Relaxed structures from a DFT study of N on Si's site near the interface of pseudomorphic Si0.75Ge0.25 on Si(001)

They can include metastable forms and reference structures, such as a clean host or a free molecule. Learned potentials proposed many of the starting structures, and made any amorphous part.

A periodic cell (Ge60NSi419, net moment 1 μB), relaxed in HSE06:
480
Lattice="12.174 12.174 0 -12.174 12.174 0 0 0 32.9198" pbc="T T T"
Si -0.607 1.862 0.703
Si 3.034 3.042 0.713
Ge -1.832 5.482 0.721
Si 1.819 6.7 0.706
Si -6.712 7.938 0.715
Si 5.466 7.943 0.703
Ge -3.061 9.149 0.72
Ge 9.117 9.139 0.724
Ge 0.606 10.331 0.71
Si -7.908 11.575 0.722
Si 4.262 11.58 0.72
Si -4.267 12.784 0.692
Si 7.912 12.784 0.69
Si -0.621 14.038 0.705
Si 3.032 15.217 0.719
Si -5.498 16.473 0.691
Si 6.677 16.47 0.696
Ge -1.836 17.655 0.729
Si 1.832 18.882 0.734
Ge 0.631 22.489 0.704
Si 6.107 6.129 2.049
Ge 0.021 0.034 2.103
Si -1.201 3.641 2.116
Si 2.397 4.866 2.054
Si -6.074 6.119 2.059
Si -2.432 7.321 2.122
Si 1.22 8.493 2.11
Si -7.324 9.751 2.1
Si 4.853 9.754 2.087
Si -3.715 10.993 2.099
Si 8.472 10.992 2.09
Ge -0.026 12.219 2.126
Si -8.516 13.402 2.085
Si 3.648 13.401 2.09
Ge -4.873 14.629 2.088
Ge 7.308 14.626 2.091
Si -1.217 15.811 2.124
Si 2.399 17.035 2.071
Si -2.425 19.49 2.138
Si 1.244 20.682 2.148
Ge 4.24 5.529 3.418
Si -4.269 6.72 3.442
Ge 4.242 17.687 3.448
Si -3.007 3.037 3.488
Si 0.609 4.29 3.471
Si -0.607 7.914 3.477
Si -9.12 9.188 3.522
Si 3.031 9.156 3.462
Si -5.512 10.362 3.47
Si 6.668 10.37 3.459
Ge 10.307 11.578 3.505
Si -10.299 12.799 3.486
Si 1.848 12.799 3.479
Si -6.712 13.987 3.471
Si 5.462 13.982 3.47
Si -3.028 15.209 3.498
Si 0.594 16.458 3.47
Si -4.272 18.89 3.452
Si -0.591 20.077 3.494
Ge -1.923 11.604 3.554
Si 3.605 7.344 4.833
Si -4.887 8.525 4.795
Si 7.302 8.539 4.786
Si -1.216 9.724 4.839
Si 2.461 10.989 4.829
Si -6.091 12.187 4.845
Si 6.09 12.189 4.845
Si -1.186 21.9 4.84
Ge 1.224 2.446 4.886
Ge -3.649 4.887 4.859
Si -0.008 6.097 4.853
Si -9.66 11.05 4.906
Si 9.731 13.427 4.907
Ge 1.182 14.617 4.886
Ge -7.319 15.84 4.855
Ge 4.854 15.81 4.887
Ge -3.663 17.049 4.877
Si -0.007 18.253 4.873
Si 3.604 19.509 4.857
Si -2.542 13.455 4.981
Si 1.809 6.713 6.21
Ge -6.702 7.904 6.218
Ge 5.479 7.917 6.19
Ge -3.053 9.094 6.214
Ge 0.611 10.385 6.228
Si 4.259 11.632 6.202
Si 7.893 12.826 6.229
Si 1.812 18.86 6.235
Ge -3.029 21.265 6.206
Ge 0.64 22.563 6.236
Si -0.622 1.836 6.284
Si 3.05 3.085 6.294
Si -1.796 5.476 6.255
Si -7.85 11.739 6.314
Si -4.415 12.869 6.337
Si -0.676 14.007 6.29
Si 3.01 15.229 6.295
Si -5.507 16.43 6.282
Si 6.697 16.436 6.27
Si -1.81 17.633 6.266
Si -1.214 3.661 7.641
Si 2.417 4.915 7.599
Si 6.069 6.085 7.601
Si -2.463 7.254 7.625
Si 1.206 8.514 7.58
Ge -7.285 9.815 7.618
Ge 4.898 9.808 7.599
Ge -3.657 10.99 7.629
Ge 8.587 10.998 7.618
Si 3.649 13.406 7.625
Si 7.301 14.622 7.624
Si 2.38 17.043 7.635
Si 6.059 18.231 7.633
Si -2.456 19.426 7.622
Si 1.211 20.681 7.589
Si -12.063 12.246 7.657
Si -0.015 12.211 7.653
Si -1.333 15.794 7.658
Si -8.244 13.645 7.763
Si -5.248 14.625 7.771
N -6.848 14.439 8.655
Si 4.268 5.425 8.948
Si 0.622 4.273 8.993
Si -4.279 6.636 8.979
Ge -0.621 7.918 9.003
Ge 3.022 9.13 8.993
Si -5.458 10.343 9.029
Si 6.742 10.368 8.998
Si -1.811 11.577 9.033
Si 10.45 11.6 9.023
Si 1.829 12.797 8.992
Si -10.179 12.873 8.999
Si 5.474 14.031 8.982
Si -3.225 15.156 9.008
Si 9.129 15.203 8.997
Si 0.543 16.415 9.003
Si 4.232 17.61 8.991
Si -4.279 18.819 8.966
Ge -0.618 20.09 9.004
Ge 3.01 21.327 9.006
Si -7.239 15.607 10.029
Si -3.695 17.014 10.349
Si 1.257 2.456 10.354
Si -3.688 4.835 10.356
Si 0.03 6.074 10.379
Ge 3.671 7.237 10.397
Ge -4.854 8.484 10.397
Ge 7.322 8.502 10.368
Si -1.223 9.761 10.414
Si -9.775 11.004 10.374
Si 2.38 10.972 10.369
Ge 6.123 12.202 10.376
Si -2.47 13.381 10.373
Si 9.744 13.386 10.364
Si 1.241 14.62 10.359
Si 4.86 15.817 10.383
Si 0.018 18.243 10.383
Ge 3.654 19.441 10.411
Si -1.207 21.942 10.41
Ge -6.021 12.136 10.463
Si -9.027 15.165 11.622
Si -5.531 16.314 11.616
Ge -0.574 1.791 11.742
Ge -1.849 5.5 11.732
Ge -0.596 13.961 11.74
Ge -1.86 17.674 11.731
Si 1.822 6.652 11.781
Si 5.506 7.85 11.78
Si -6.675 7.853 11.803
Si -3.029 9.146 11.788
Si 9.145 9.16 11.771
Si 0.613 10.328 11.767
Ge -7.947 11.545 11.79
Ge 4.226 11.564 11.757
Si -4.194 12.766 11.83
Si 7.962 12.797 11.783
Si 3.038 15.221 11.756
Si 6.686 16.421 11.753
Si 1.805 18.837 11.791
Si 0.622 22.521 11.762
Si 2.518 4.809 13.062
Si -2.469 7.323 13.145
Si 1.249 8.505 13.117
Si 8.533 10.964 13.149
Si -8.554 13.406 13.125
Si 3.612 13.404 13.142
Si -4.853 14.612 13.104
Si 7.33 14.62 13.122
Si 2.448 17.031 13.148
Si -6.098 18.151 13.071
Si -2.481 19.504 13.129
Si 1.242 20.694 13.117
Ge -1.206 3.65 13.171
Ge -7.285 9.678 13.207
Ge 4.885 9.69 13.175
Si -3.626 10.937 13.182
Si 0.01 12.121 13.158
Ge -1.219 15.826 13.174
Si 6.098 18.219 13.164
Si 0.015 24.302 13.159
Si 0.701 4.227 14.468
Si 4.273 5.454 14.495
Si -4.264 6.691 14.529
Ge -0.607 7.93 14.509
Si 3.023 9.091 14.546
Si 6.735 10.343 14.542
Si -1.803 11.535 14.532
Si 10.357 11.548 14.513
Si -10.337 12.742 14.504
Si 1.828 12.736 14.512
Ge -6.694 13.992 14.513
Ge 5.481 13.993 14.52
Si -3.089 15.24 14.525
Si 9.101 15.241 14.534
Si 0.649 16.423 14.521
Si 4.264 17.639 14.529
Si -4.29 18.828 14.472
Ge -0.622 20.114 14.501
Si -5.435 10.341 14.565
Si 3.014 21.259 14.562
Ge 1.24 2.406 15.907
Si -3.654 4.879 15.906
Ge 0.055 6.041 15.895
Si 3.666 7.272 15.884
Si -4.854 8.507 15.912
Si 7.307 8.486 15.867
Si -1.213 9.752 15.933
Si -9.739 10.935 15.893
Si 2.434 10.93 15.895
Si -6.088 12.143 15.92
Si 6.087 12.137 15.916
Ge -2.458 13.386 15.902
Ge 9.72 13.387 15.906
Ge 1.233 14.581 15.915
Si -7.297 15.843 15.908
Si 4.876 15.843 15.92
Si -3.664 17.053 15.894
Ge 0.021 18.241 15.924
Si 3.659 19.452 15.913
Si -1.229 21.937 15.918
Si 5.486 7.902 17.248
Si -0.611 1.822 17.306
Si -1.825 5.45 17.273
Si 1.878 6.686 17.295
Si -6.689 7.906 17.268
Si -3.036 9.117 17.28
Si 0.618 10.346 17.28
Si -7.921 11.546 17.267
Si 4.254 11.544 17.265
Si -4.294 12.76 17.301
Si 7.88 12.758 17.298
Si -0.619 13.995 17.309
Si -9.09 15.218 17.293
Si 3.079 15.217 17.299
Si -5.475 16.44 17.269
Si 6.702 16.439 17.276
Si -1.852 17.633 17.284
Si 1.864 18.864 17.31
Si -3.053 21.281 17.255
Si 0.608 22.526 17.268
Si -6.083 6.086 18.641
Si 6.09 6.088 18.633
Si -2.418 7.288 18.632
Si 1.234 8.516 18.637
Si -7.305 9.728 18.636
Si 4.87 9.722 18.626
Si -3.656 10.938 18.648
Si 8.512 10.929 18.635
Si 0.001 12.164 18.649
Si -8.509 13.378 18.638
Si 3.664 13.376 18.639
Si -4.875 14.608 18.638
Si 7.299 14.605 18.64
Si -2.435 19.471 18.635
Si 1.224 20.701 18.638
Si 0.002 24.339 18.646
Si -1.22 3.645 18.655
Si 2.452 4.858 18.656
Si -1.227 15.822 18.654
Si 2.446 17.032 18.661
Si 0.613 4.258 20.005
Si 4.273 5.476 20.011
Si -4.252 6.69 19.998
Si -0.597 7.904 19.996
Si -9.128 9.13 20.005
Si 3.051 9.125 20.003
Si -5.482 10.336 20.006
Si 6.689 10.333 20
Si 10.342 11.55 19.995
Si -1.827 11.554 20.006
Si -10.343 12.781 20
Si 1.831 12.78 20.002
Si -6.693 13.994 20.007
Si 5.481 13.993 20.008
Si -3.052 15.209 20.009
Si 9.125 15.207 20.007
Si 0.607 16.432 20.008
Si 4.271 17.649 20.013
Si -4.261 18.869 20
Si -0.606 20.083 19.994
Si 1.219 2.431 21.364
Si -3.653 4.864 21.364
Si 0.005 6.083 21.366
Si 3.656 7.301 21.368
Si -4.867 8.513 21.365
Si 7.302 8.515 21.367
Si -1.214 9.728 21.362
Si -9.735 10.957 21.365
Si 2.44 10.953 21.363
Si -6.083 12.167 21.366
Si 6.09 12.165 21.363
Si -2.437 13.383 21.366
Si 9.736 13.378 21.361
Si 1.217 14.605 21.365
Si -7.3 15.821 21.369
Si 4.872 15.82 21.37
Si -3.655 17.041 21.364
Si 0.001 18.261 21.364
Si 3.653 19.477 21.367
Si -1.218 21.905 21.361
Si -0.611 1.821 22.721
Si 3.043 3.044 22.726
Si -1.825 5.475 22.723
Si 1.828 6.695 22.728
Si -6.694 7.909 22.727
Si 5.479 7.91 22.731
Si -3.041 9.126 22.726
Si 0.61 10.345 22.723
Si -7.911 11.566 22.727
Si 4.262 11.564 22.727
Si -4.26 12.776 22.729
Si 7.913 12.774 22.727
Si -0.61 13.997 22.725
Si 3.042 15.217 22.727
Si -5.476 16.432 22.731
Si 6.697 16.431 22.729
Si -1.827 17.652 22.724
Si 1.826 18.87 22.727
Si -3.044 21.301 22.726
Si 0.608 22.521 22.722
Si -1.218 3.649 24.084
Si 2.434 4.869 24.089
Si -2.435 7.3 24.087
Si 1.217 8.522 24.088
Si -7.303 9.738 24.086
Si 4.87 9.739 24.088
Si -3.65 10.952 24.09
Si 8.523 10.953 24.091
Si -0.001 12.172 24.086
Si 12.172 12.172 24.086
Si -8.522 13.392 24.087
Si 3.651 13.391 24.087
Si -4.868 14.605 24.089
Si 7.305 14.603 24.087
Si -1.218 15.826 24.086
Si 2.433 17.044 24.087
Si -6.087 18.258 24.091
Si 6.086 18.258 24.089
Si -2.436 19.476 24.088
Si 1.216 20.697 24.087
Si 0.606 4.262 25.448
Si 4.259 5.479 25.45
Si -4.261 6.694 25.449
Si -0.611 7.914 25.449
Si -9.131 9.133 25.447
Si 3.042 9.134 25.448
Si -5.479 10.347 25.449
Si -10.35 12.785 25.447
Si 1.824 12.786 25.448
Si -6.697 14 25.448
Si 5.477 14 25.448
Si -3.043 15.217 25.45
Si 9.13 15.215 25.448
Si 0.606 16.438 25.449
Si 4.259 17.652 25.449
Si -0.611 20.088 25.45
Si 6.694 10.348 25.451
Si -1.826 11.568 25.452
Si 10.348 11.567 25.451
Si -4.261 18.869 25.452
Si 1.215 2.438 26.811
Si -3.656 4.867 26.81
Si -0.004 6.089 26.811
Si 3.65 7.308 26.807
Si -4.87 8.521 26.808
Si 7.304 8.523 26.812
Si -1.219 9.741 26.811
Si -9.74 10.96 26.808
Si 2.433 10.962 26.809
Si -6.09 12.175 26.809
Si 6.084 12.175 26.811
Si -2.434 13.395 26.815
Si 9.739 13.394 26.814
Si 1.216 14.614 26.811
Si -7.306 15.826 26.809
Si 4.868 15.826 26.809
Si -3.655 17.042 26.812
Si -0.003 18.263 26.812
Si 3.649 19.48 26.807
Si -1.218 21.915 26.812
Si -0.609 1.832 28.175
Si 3.043 3.048 28.171
Si -1.832 5.479 28.171
Si 1.824 6.703 28.169
Si -6.698 7.913 28.166
Si 5.474 7.916 28.168
Si -3.047 9.137 28.171
Si 9.129 9.137 28.175
Si 0.608 10.355 28.17
Si -7.917 11.57 28.172
Si 4.255 11.572 28.174
Si -4.267 12.787 28.171
Si 7.908 12.787 28.172
Si -0.608 14.011 28.177
Si 3.042 15.224 28.173
Si -5.484 16.436 28.173
Si 6.69 16.435 28.174
Si -1.83 17.653 28.174
Si 1.825 18.875 28.172
Si 0.609 22.526 28.171
Si 0.003 0.004 29.532
Si -1.22 3.658 29.54
Si 2.434 4.878 29.529
Si 6.076 6.089 29.53
Si -2.446 7.307 29.527
Si 1.217 8.531 29.531
Si -7.305 9.739 29.524
Si 4.866 9.742 29.528
Si -3.657 10.965 29.534
Si 8.52 10.966 29.536
Si 0.002 12.182 29.532
Si -8.524 13.399 29.535
Si 3.648 13.401 29.538
Si -4.877 14.61 29.536
Si 7.297 14.61 29.537
Si -1.217 15.835 29.546
Si 2.434 17.052 29.534
Si 6.076 18.262 29.532
Si -2.441 19.48 29.53
Si 1.219 20.702 29.534
Si 0.613 4.271 30.893
Si 4.252 5.489 30.9
Si -4.276 6.704 30.89
Si -0.617 7.918 30.878
Si -9.123 9.131 30.894
Si 3.044 9.138 30.897
Si -5.488 10.357 30.89
Si 6.688 10.36 30.89
Si -1.828 11.583 30.888
Si 10.351 11.578 30.893
Si -10.348 12.789 30.898
Si 1.822 12.794 30.9
Si -6.704 14.008 30.905
Si 5.47 14.009 30.905
Si -3.052 15.221 30.897
Si 9.123 15.219 30.897
Si 0.614 16.451 30.906
Si 4.252 17.661 30.905
Si -4.274 18.878 30.886
Si -0.612 20.087 30.886
Si -3.682 4.873 32.243
Si 0.013 6.107 32.243
Si -4.907 8.525 32.248
Si 7.273 8.526 32.242
Si -1.229 9.745 32.223
Si -9.701 10.967 32.246
Si -3.681 17.049 32.242
Si -1.221 21.914 32.231
Si 1.218 2.445 32.257
Si 3.644 7.315 32.268
Si 2.459 10.974 32.254
Si -6.093 12.178 32.262
Si 6.081 12.181 32.263
Si -2.437 13.4 32.265
Si 9.744 13.4 32.266
Si 1.213 14.619 32.266
Si -7.321 15.837 32.266
Si 4.853 15.835 32.27
Si 0.021 18.286 32.266
Si 3.646 19.486 32.275

A periodic cell (Ge60NSi419, charge -1), relaxed in HSE06:
480
Lattice="12.174 12.174 0 -12.174 12.174 0 0 0 32.9198" pbc="T T T"
Si -0.608 1.862 0.703
Si 3.032 3.044 0.714
Ge -1.837 5.487 0.718
Si 1.816 6.703 0.706
Si -6.712 7.94 0.717
Si 5.465 7.945 0.702
Ge 9.119 9.143 0.721
Ge -3.063 9.152 0.721
Ge 0.605 10.332 0.713
Si -7.909 11.577 0.724
Si 4.261 11.58 0.721
Si -4.267 12.785 0.694
Si 7.912 12.785 0.691
Si -0.62 14.038 0.707
Si 3.033 15.219 0.722
Si -5.498 16.474 0.692
Si 6.676 16.472 0.697
Ge -1.836 17.655 0.731
Si 1.832 18.882 0.736
Ge 0.631 22.488 0.705
Si 6.106 6.133 2.047
Ge 0.02 0.033 2.104
Si -1.209 3.645 2.11
Si 2.393 4.87 2.052
Si -6.074 6.121 2.062
Si -2.434 7.323 2.124
Si 1.216 8.495 2.114
Si -7.323 9.753 2.103
Si 4.851 9.754 2.089
Si -3.717 10.995 2.102
Si 8.472 10.993 2.091
Ge -0.028 12.219 2.13
Si -8.517 13.404 2.087
Si 3.648 13.401 2.092
Ge -4.874 14.63 2.091
Ge 7.307 14.627 2.093
Si -1.217 15.809 2.127
Si 2.402 17.037 2.076
Si -2.423 19.494 2.135
Si 1.245 20.682 2.151
Ge 4.238 5.532 3.414
Si -4.271 6.724 3.446
Si -4.269 18.898 3.445
Si -3.009 3.038 3.49
Si 0.596 4.298 3.461
Si -0.612 7.919 3.483
Si -9.12 9.191 3.525
Si 3.03 9.157 3.465
Si -5.513 10.365 3.475
Si 6.668 10.371 3.46
Ge 10.307 11.577 3.507
Si -10.301 12.799 3.487
Si 1.848 12.8 3.482
Si -6.715 13.989 3.473
Si 5.461 13.984 3.473
Si -3.029 15.211 3.502
Si 0.594 16.459 3.473
Ge 4.243 17.694 3.455
Si -0.591 20.077 3.496
Ge -1.926 11.607 3.56
Si 3.604 7.344 4.835
Si -4.887 8.528 4.803
Si 7.3 8.54 4.787
Si -1.226 9.728 4.85
Si 2.458 10.989 4.832
Si -6.093 12.19 4.849
Si 6.088 12.189 4.846
Si -1.185 21.899 4.843
Ge 1.206 2.455 4.868
Ge -3.649 4.889 4.861
Si -0.012 6.1 4.853
Si -9.657 11.052 4.912
Si 9.73 13.426 4.91
Ge 1.18 14.617 4.89
Ge -7.323 15.847 4.853
Ge 4.854 15.813 4.89
Ge -3.661 17.061 4.867
Si -0.007 18.253 4.878
Si 3.611 19.518 4.868
Si -2.549 13.456 4.988
Si 1.804 6.717 6.211
Ge -6.7 7.926 6.238
Ge 5.478 7.919 6.192
Ge -3.064 9.108 6.232
Ge 0.606 10.389 6.231
Si 4.257 11.633 6.205
Si 7.891 12.825 6.231
Si 1.814 18.864 6.239
Ge -3.03 21.264 6.208
Ge 0.641 22.564 6.24
Si -0.623 1.835 6.285
Si 3.023 3.099 6.269
Si -1.798 5.479 6.259
Si -7.849 11.743 6.323
Si -4.42 12.87 6.349
Si -0.68 14.007 6.294
Si 3.009 15.232 6.297
Si -5.502 16.445 6.265
Si 6.697 16.441 6.274
Si -1.811 17.631 6.268
Si -1.215 3.662 7.642
Si 2.414 4.92 7.598
Si 6.064 6.085 7.6
Si -2.467 7.258 7.629
Si 1.202 8.518 7.582
Ge 4.896 9.81 7.6
Ge 8.589 10.997 7.621
Si 3.647 13.409 7.627
Si 7.301 14.623 7.626
Si 2.379 17.045 7.638
Si 6.061 18.238 7.637
Si -2.457 19.425 7.625
Si 1.217 20.684 7.595
Ge -7.252 9.84 7.654
Ge -3.692 10.988 7.663
Si -12.054 12.249 7.662
Si -0.022 12.212 7.659
Si -8.263 13.677 7.726
Si -5.264 14.646 7.748
Si -1.346 15.788 7.667
N -6.916 14.609 8.504
Si 0.623 4.273 8.994
Si 4.263 5.429 8.952
Si -4.282 6.648 8.989
Ge -0.624 7.922 9.008
Ge 3.018 9.137 8.995
Ge -9.157 9.167 9.007
Si 6.742 10.367 9
Si -1.821 11.583 9.035
Si 10.454 11.601 9.023
Si 1.826 12.802 8.995
Si -10.163 12.872 8.999
Si 5.473 14.033 8.984
Si -3.245 15.139 9.012
Si 9.129 15.204 8.999
Si 0.538 16.415 9.003
Si 4.232 17.616 8.993
Si -4.281 18.814 8.966
Ge -0.617 20.09 9.004
Si -5.48 10.427 9.129
Si -7.241 15.604 10.007
Ge -6.072 12.404 10.332
Si -3.701 17.004 10.348
Si 1.264 2.454 10.352
Si -3.689 4.839 10.356
Si 0.031 6.074 10.38
Ge 3.669 7.244 10.393
Ge -4.863 8.506 10.39
Ge 7.324 8.499 10.37
Si -1.23 9.765 10.417
Si -9.736 11.016 10.395
Si 2.376 10.977 10.372
Ge 6.122 12.202 10.377
Si -2.499 13.366 10.396
Si 9.745 13.385 10.365
Si 1.234 14.621 10.362
Si 4.859 15.82 10.384
Si 0.016 18.242 10.385
Ge 3.659 19.45 10.411
Si -1.198 21.944 10.412
Si -9.012 15.148 11.614
Si -5.536 16.287 11.607
Ge -0.569 1.787 11.74
Ge -1.847 5.498 11.734
Ge -0.608 13.956 11.735
Ge -1.864 17.667 11.728
Si 1.826 6.649 11.782
Si 5.506 7.843 11.78
Si -6.669 7.853 11.809
Si -3.033 9.141 11.793
Si 9.149 9.159 11.77
Si 0.609 10.327 11.768
Ge -7.85 11.542 11.755
Ge 4.225 11.563 11.759
Si -4.241 12.703 11.818
Si 7.963 12.796 11.784
Si 3.036 15.222 11.756
Si 6.687 16.42 11.754
Si 1.807 18.84 11.788
Si 0.64 22.525 11.757
Si 2.526 4.797 13.053
Si -2.468 7.321 13.144
Si 1.248 8.502 13.116
Si 8.534 10.962 13.149
Si -8.541 13.373 13.104
Si 3.611 13.405 13.142
Si -4.841 14.577 13.087
Si 7.332 14.62 13.122
Si 2.447 17.032 13.148
Si -6.096 18.134 13.062
Si -2.48 19.5 13.127
Si 1.247 20.696 13.116
Ge -1.201 3.647 13.168
Ge -7.288 9.683 13.202
Ge 4.886 9.686 13.175
Si -3.619 10.932 13.193
Si 0.008 12.121 13.159
Ge -1.222 15.82 13.174
Si 6.098 18.217 13.165
Si 0.021 24.298 13.159
Si 0.708 4.223 14.463
Si 4.276 5.448 14.492
Si -4.263 6.69 14.53
Ge -0.607 7.928 14.51
Si 3.023 9.089 14.546
Si 6.736 10.341 14.542
Si -1.8 11.527 14.537
Si 10.359 11.547 14.511
Si -10.325 12.739 14.495
Si 1.828 12.735 14.511
Ge -6.692 13.988 14.498
Ge 5.481 13.993 14.52
Si -3.097 15.232 14.518
Si 9.104 15.241 14.533
Si 0.646 16.423 14.517
Si 4.264 17.638 14.529
Si -4.292 18.823 14.467
Ge -0.62 20.114 14.497
Si -5.433 10.33 14.565
Si 3.022 21.256 14.56
Ge 1.246 2.4 15.901
Si -3.652 4.878 15.905
Ge 0.059 6.037 15.892
Si 3.668 7.268 15.881
Si -4.854 8.504 15.915
Si 7.307 8.481 15.864
Si -1.207 9.75 15.938
Si -9.737 10.932 15.889
Si 2.435 10.929 15.894
Si -6.087 12.14 15.912
Si 6.088 12.137 15.916
Ge -2.457 13.383 15.899
Ge 9.722 13.386 15.904
Ge 1.232 14.581 15.913
Si -7.294 15.835 15.902
Si 4.876 15.843 15.92
Si -3.664 17.047 15.89
Ge 0.02 18.241 15.922
Si 3.657 19.451 15.914
Si -1.228 21.935 15.916
Si 5.486 7.9 17.247
Si -0.607 1.822 17.302
Si -1.822 5.449 17.271
Si 1.88 6.684 17.294
Si -6.688 7.903 17.268
Si -3.034 9.115 17.281
Si 0.622 10.342 17.284
Si -7.919 11.545 17.262
Si 4.254 11.543 17.265
Si -4.295 12.757 17.296
Si 7.881 12.758 17.297
Si -0.62 13.994 17.307
Si -9.087 15.217 17.289
Si 3.079 15.216 17.298
Si -5.476 16.438 17.265
Si 6.703 16.439 17.275
Si -1.853 17.632 17.281
Si 1.863 18.862 17.31
Si -3.053 21.28 17.252
Si 0.611 22.526 17.265
Si -6.083 6.085 18.641
Si -2.416 7.287 18.632
Si 1.238 8.513 18.639
Si -7.305 9.728 18.633
Si 4.871 9.72 18.625
Si -3.656 10.938 18.646
Si 8.513 10.928 18.634
Si 0.002 12.164 18.648
Si -8.509 13.376 18.635
Si 3.664 13.375 18.639
Si -4.875 14.606 18.634
Si 7.3 14.605 18.639
Si -6.083 18.259 18.631
Si -2.435 19.47 18.633
Si 1.224 20.7 18.636
Si 0.003 24.339 18.644
Si -1.218 3.644 18.653
Si 2.454 4.856 18.654
Si -1.227 15.821 18.652
Si 2.445 17.031 18.662
Si 0.614 4.257 20.004
Si 4.274 5.475 20.009
Si -4.251 6.689 19.997
Si -0.595 7.903 19.996
Si -9.128 9.13 20.003
Si 3.054 9.123 20.004
Si -5.482 10.335 20.004
Si 6.69 10.332 19.999
Si -1.827 11.553 20.003
Si 10.343 11.55 19.994
Si -10.342 12.78 19.998
Si 1.831 12.779 20.002
Si -6.692 13.994 20.004
Si 5.481 13.992 20.007
Si -3.052 15.208 20.006
Si 9.126 15.207 20.005
Si 0.606 16.431 20.007
Si 4.271 17.648 20.013
Si -4.261 18.868 19.998
Si -0.606 20.083 19.992
Si 1.22 2.43 21.362
Si -3.652 4.864 21.363
Si 0.007 6.082 21.365
Si 3.658 7.3 21.368
Si -4.866 8.513 21.363
Si 7.303 8.514 21.366
Si -1.214 9.728 21.36
Si -9.735 10.957 21.363
Si 2.441 10.953 21.362
Si -6.083 12.167 21.363
Si 6.09 12.164 21.362
Si -2.436 13.382 21.364
Si 9.736 13.378 21.36
Si 1.217 14.604 21.365
Si -7.299 15.82 21.367
Si 4.872 15.819 21.369
Si -3.655 17.041 21.362
Si 0.001 18.261 21.363
Si 3.653 19.477 21.365
Si -1.218 21.905 21.36
Si -0.61 1.821 22.72
Si 3.043 3.043 22.725
Si -1.824 5.475 22.722
Si 1.829 6.695 22.728
Si -6.694 7.91 22.726
Si 5.48 7.909 22.731
Si -3.041 9.126 22.725
Si 0.61 10.345 22.722
Si -7.911 11.566 22.725
Si 4.263 11.564 22.726
Si -4.26 12.776 22.727
Si 7.913 12.774 22.726
Si -0.61 13.996 22.724
Si 3.042 15.217 22.727
Si -5.476 16.431 22.729
Si 6.698 16.43 22.728
Si -1.827 17.651 22.723
Si 1.826 18.871 22.726
Si -3.044 21.301 22.725
Si 0.608 22.521 22.721
Si -1.218 3.649 24.084
Si 2.435 4.869 24.088
Si -2.434 7.3 24.086
Si 1.218 8.522 24.087
Si -7.303 9.739 24.085
Si 4.871 9.739 24.088
Si -3.65 10.953 24.089
Si 8.523 10.953 24.09
Si -0.001 12.172 24.086
Si 12.172 12.173 24.085
Si -8.522 13.392 24.086
Si 3.651 13.391 24.086
Si -4.867 14.604 24.088
Si 7.306 14.603 24.087
Si -1.218 15.825 24.085
Si 2.433 17.044 24.087
Si -6.086 18.258 24.091
Si 6.086 18.258 24.088
Si -2.436 19.476 24.087
Si 1.216 20.697 24.086
Si -3.044 3.042 25.448
Si 0.606 4.262 25.448
Si 4.26 5.478 25.449
Si -4.261 6.694 25.448
Si -0.61 7.914 25.448
Si -9.131 9.133 25.445
Si 3.043 9.134 25.448
Si -5.479 10.348 25.448
Si -10.35 12.786 25.447
Si 1.824 12.786 25.447
Si -6.697 14 25.447
Si 5.477 14 25.448
Si -3.043 15.217 25.449
Si 0.607 16.438 25.448
Si 4.259 17.652 25.448
Si -0.61 20.088 25.449
Si 6.695 10.348 25.451
Si -1.826 11.567 25.451
Si 10.348 11.567 25.451
Si -4.26 18.869 25.452
Si 1.216 2.439 26.81
Si -3.656 4.867 26.81
Si -0.004 6.089 26.81
Si 3.65 7.307 26.806
Si -4.87 8.522 26.808
Si 7.304 8.523 26.812
Si -1.219 9.741 26.811
Si -9.74 10.961 26.807
Si 2.434 10.962 26.808
Si -6.09 12.175 26.809
Si 6.084 12.175 26.811
Si -2.434 13.395 26.815
Si 9.739 13.394 26.813
Si 1.216 14.614 26.81
Si -7.306 15.826 26.809
Si 4.868 15.827 26.809
Si -3.655 17.041 26.812
Si -0.003 18.263 26.812
Si 3.649 19.481 26.806
Si -1.218 21.915 26.811
Si -0.609 1.833 28.175
Si 3.043 3.049 28.171
Si -1.832 5.479 28.171
Si 1.824 6.703 28.169
Si -6.698 7.914 28.165
Si 5.474 7.916 28.168
Si -3.048 9.138 28.171
Si 9.129 9.136 28.175
Si 0.608 10.355 28.169
Si -7.918 11.571 28.172
Si 4.256 11.572 28.174
Si -4.267 12.787 28.171
Si 7.908 12.787 28.171
Si -0.608 14.01 28.177
Si 3.042 15.224 28.173
Si -5.484 16.436 28.173
Si 6.69 16.436 28.173
Si -1.83 17.652 28.173
Si 1.825 18.875 28.171
Si 0.61 22.525 28.17
Si 0.004 0.005 29.531
Si -1.221 3.659 29.54
Si 2.433 4.878 29.529
Si 6.076 6.089 29.531
Si -2.447 7.308 29.527
Si 1.217 8.531 29.531
Si -7.305 9.739 29.524
Si 4.866 9.743 29.528
Si -3.657 10.965 29.534
Si 8.52 10.966 29.535
Si 0.002 12.182 29.532
Si -8.525 13.399 29.536
Si 3.648 13.4 29.538
Si -4.877 14.611 29.537
Si 7.297 14.61 29.537
Si -1.217 15.835 29.546
Si 2.434 17.051 29.535
Si 6.074 18.263 29.531
Si -2.441 19.479 29.53
Si 1.219 20.702 29.534
Si 0.612 4.272 30.893
Si 4.251 5.489 30.901
Si -4.278 6.706 30.888
Si -0.618 7.919 30.878
Si -9.123 9.131 30.894
Si 3.043 9.139 30.896
Si -5.489 10.358 30.891
Si 6.688 10.36 30.89
Si -1.828 11.583 30.889
Si 10.351 11.579 30.892
Si -10.349 12.789 30.898
Si 1.823 12.794 30.901
Si -6.704 14.009 30.906
Si 5.47 14.009 30.906
Si -3.052 15.221 30.898
Si 9.122 15.22 30.897
Si 0.615 16.45 30.907
Si 4.252 17.662 30.906
Si -4.274 18.878 30.886
Si -0.612 20.086 30.886
Si -3.686 4.875 32.24
Si 0.01 6.109 32.243
Si -4.908 8.527 32.248
Si 7.274 8.527 32.241
Si -1.229 9.746 32.224
Si -9.701 10.967 32.247
Si -3.681 17.05 32.243
Si -1.22 21.915 32.228
Si 1.216 2.446 32.257
Si 3.642 7.316 32.268
Si 2.458 10.974 32.255
Si -6.093 12.179 32.263
Si 6.081 12.181 32.264
Si -2.437 13.4 32.266
Si 9.744 13.4 32.266
Si 1.214 14.619 32.268
Si -7.322 15.838 32.267
Si 4.853 15.835 32.271
Si 0.021 18.285 32.267
Si 3.646 19.487 32.276
